AtLaNiO₆ in P312, neutral At self-interstitial, pure-element reservoirs, 27-atom supercell by r2SCAN meta-GGA (remark: doubtful) → defect formation energy 4.59 eV